Computed values

MACE-MPA-0 (machine-learned potential) predicts that dizirconium silicide (Zr2Si) (I4/mcm, tetragonal) (+0.75% strain applied along the [001] axis) has a strain energy of 0.531 meV atom⁻¹ and a σ_uniaxial (tensile > 0) of 1.165 GPa. SevenNet-0 (machine-learned potential) predicts that Pt7Co (Fm-3m, cubic) (+2% biaxial (001) strain at constant perpendicular cell length) has a strain energy of 17.78 meV atom⁻¹ and a mean in-plane normal stress in the tension-positive convention of 8.963 GPa. r²SCAN+rVV10 predicts that Ge4SSe3 (Pm) (+2% uniaxial strain along [010]) has a strain energy of 1.658 meV atom⁻¹ and a σ_uniaxial (tensile > 0) of 1.139 GPa. r²SCAN gives Cs2HI (P4/mbm, tetragonal) (+1% isotropic strain within the (001) plane) a strain energy of 0.486 meV atom⁻¹ and a mean in-plane normal stress in the tension-positive convention of 0.217 GPa. r²SCAN gives strontium stannate (SrSnO3) (Imma, orthorhombic) (+2% isotropic strain within the (100) plane) (remark: doubtful: two programs disagree under PBEsol) a strain energy of 10.25 meV atom⁻¹. MACE-MPA-0 (machine-learned potential) predicts that Zn2MgO3 (P-3m1, trigonal) (+1.6% isotropic strain within the (0001) plane) has a strain energy of 5.206 meV atom⁻¹ and a mean in-plane normal stress in the tension-positive convention of 5.063 GPa. GGA-PBEsol predicts that Ti3InN (Pm-3m) (-1.2% biaxial strain in the (111) plane) has a strain energy of 2.441 meV atom⁻¹ and a mean in-plane normal stress in the tension-positive convention of -2.575 GPa. r²SCAN predicts that In3AgNiRh (Amm2, orthorhombic) (+2% biaxial (001) strain at constant perpendicular cell length) (remark: doubtful) has a strain energy of 10.98 meV atom⁻¹. N12 predicts that Ga5In2PSb6 (R3m, rhombohedral) (+3.6% strain applied along the [0001] axis) has a strain energy of 10.11 meV atom⁻¹ and a σ_uniaxial (tensile > 0) of 3.122 GPa. PET-OMat-S (machine-learned potential) gives In3Fe2 (P-3m1, trigonal) (+2% biaxial (0001) strain at constant perpendicular cell length) a strain energy of 7.850 meV atom⁻¹ and a mean in-plane normal stress in the tension-positive convention of 3.085 GPa. GFN1-xTB (tight binding) predicts that SiGe7 (P-4m2, tetragonal) (+1.5% strain applied along the [001] axis) has a strain energy of 1.204 meV atom⁻¹ and a σ_uniaxial (tensile > 0) of 1.066 GPa. GGA-PBEsol gives InLaCa2S4 (P2/m, monoclinic) (+1.2% isotropic strain within the (001) plane) a strain energy of 1.437 meV atom⁻¹ and a mean in-plane normal stress in the tension-positive convention of 0.814 GPa. GGA-PBEsol gives InCrTe4 (P2/m, monoclinic) (-1.5% strain applied along the [010] axis) (remark: doubtful) a strain energy of 0.765 meV atom⁻¹. r²SCAN gives rutile WO2 (P42/mnm) (+1% biaxial strain in the (100) plane, other dimensions held) (remark: doubtful) a strain energy of 4.210 meV atom⁻¹. MACE-MPA-0 (machine-learned potential) gives tetragonal copper nitroprusside (CuFeC5N6O) (+1.6% isotropic strain within the (110) plane) a strain energy of 1.605 meV atom⁻¹ and a mean in-plane normal stress in the tension-positive convention of 0.760 GPa. TM gives AlIn3NAs3 (P3m1, trigonal) (+2.4% isotropic strain within the (0001) plane) a strain energy of 9.641 meV atom⁻¹ and a mean in-plane normal stress in the tension-positive convention of 2.780 GPa. r²SCAN predicts that Ga2In2PSb3 (P3m1, trigonal) (-2.4% isotropic strain within the (0001) plane) has a strain energy of 12.35 meV atom⁻¹ and a mean in-plane normal stress in the tension-positive convention of -2.843 GPa. r²SCAN gives AgPd4 (R-3m, rhombohedral) (+1% strain applied along the [11-20] axis) a strain energy of 0.722 meV atom⁻¹ and a σ_uniaxial (tensile > 0) of 1.204 GPa. PET-MAD-S 1.6 (machine-learned potential) predicts that Cu3Sn (P63/mmc) (-2.4% biaxial strain in the (11-20) plane) has a strain energy of 7.487 meV atom⁻¹ and a mean in-plane normal stress in the tension-positive convention of -3.624 GPa. MACE-MPA-0 (machine-learned potential) gives InFe4Ti (F-43m, cubic) (+2.4% isotropic strain within the (111) plane) a strain energy of 12.93 meV atom⁻¹ and a mean in-plane normal stress in the tension-positive convention of 6.169 GPa. MACE-MPA-0 (machine-learned potential) gives V2Zr2B3 (C2/m, monoclinic) (+1% isotropic strain within the (010) plane) a strain energy of 2.192 meV atom⁻¹ and a mean in-plane normal stress in the tension-positive convention of 2.509 GPa. r²SCAN+D4 predicts that GaIn4N5 (I-4, tetragonal) (+1.2% isotropic strain within the (001) plane) has a strain energy of 2.009 meV atom⁻¹ and a mean in-plane normal stress in the tension-positive convention of 1.819 GPa. GGA-PBEsol gives CuRhCa3 (P21/m, monoclinic) (+0.8% isotropic strain within the (100) plane) a strain energy of 0.568 meV atom⁻¹ and a mean in-plane normal stress in the tension-positive convention of 0.577 GPa. PET-OMAD-S (machine-learned potential) gives InAl2Cu4BS8 (C2, monoclinic) (+0.5% isotropic strain within the (001) plane) a strain energy of 0.399 meV atom⁻¹ and a mean in-plane normal stress in the tension-positive convention of 0.737 GPa. SevenNet-l3i5 (machine-learned potential) gives Sn3PdRh2La2 (Amm2, orthorhombic) (+2% isotropic strain within the (001) plane) a strain energy of 2.651 meV atom⁻¹ and a mean in-plane normal stress in the tension-positive convention of 0.846 GPa. LDA gives potassium peroxide (KO) (Cmce, orthorhombic) (-0.75% strain applied along the [100] axis) a strain energy of 0.184 meV atom⁻¹ and a σ_uniaxial (tensile > 0) of -0.449 GPa. r²SCAN predicts that monteponite (cadmium(II) oxide) (-1% isotropic strain within the (001) plane) has a strain energy of 1.863 meV atom⁻¹, a mean in-plane normal stress in the tension-positive convention of -2.355 GPa and an electronic density of states near the Fermi level (within about 0.2 eV) of 0.039 states/eV per atom. SevenNet-l3i5 (machine-learned potential) predicts that CsCl-type iron monoaluminide (-0.8% isotropic strain within the (111) plane) has a strain energy of 2.040 meV atom⁻¹ and a mean in-plane normal stress in the tension-positive convention of -3.490 GPa. PET-OMAD-S (machine-learned potential) predicts that chalcopyrite CdSiAs2 (I-42d) (+1% uniaxial strain along [001]) has a strain energy of 0.407 meV atom⁻¹ and a σ_uniaxial (tensile > 0) of 0.536 GPa. GGA-PBEsol predicts that In3S4 (Fd-3m) (+1% biaxial strain in the (001) plane) (remark: doubtful) has a strain energy of 0.667 meV atom⁻¹. MACE-MPA-0 (machine-learned potential) predicts that Ga2Cu2ZrHf (P-6m2, hexagonal) (-0.5% strain applied along the [0001] axis) has a strain energy of 0.136 meV atom⁻¹ and a σ_uniaxial (tensile > 0) of -0.525 GPa. LDA predicts that ZnMgSSe (Pm, monoclinic) (+1.6% isotropic strain within the (001) plane) has a strain energy of 3.919 meV atom⁻¹ and a mean in-plane normal stress in the tension-positive convention of 1.852 GPa.